DFT results

Compound	Method	Energy referenced to the starting point [eV]
Si: the Si(001) surface with 1 As, 2 B and 1 H added, structure bc5f30	PBEsol	-1.24